At the optB88-vdW//rev-vdW-DF2 level, *SiF2 → *SiF + *F on NiSi2(111) (Si-terminated) (remark: the same calculation in rev-vdW-DF2 missed its lab check) shows an activation barrier from the adsorbed reactant of 0.66 eV and an energy of the transition state relative to the gas-phase reactant of -0.79 eV.

According to r2SCAN+rVV10, the reaction OH* + Hacac → acac* + H2O (Hacac = acetylacetone (enol)) on OH- and NH-terminated β-Si3N4(0001) (6.0 OH/nm², 6.0 NH/nm²) (supercell area of 1.50 nm²) (remark: the slab has a lower form) has a H-O distance at the transition state (a bond that the reaction forms) of 0.98 Å, a Si-O distance at the transition state (a bond that the reaction forms) of 1.87 Å, a O-H distance at the transition state (a bond that the reaction breaks) of 1.79 Å, a Si-O distance at the transition state (a bond that the reaction breaks) of 1.81 Å, a lower bound on the transition state's imaginary frequency of 149 cm-1 and a zero-point correction to the transition-state energy (relative to the separated reactants) of 0.00 eV.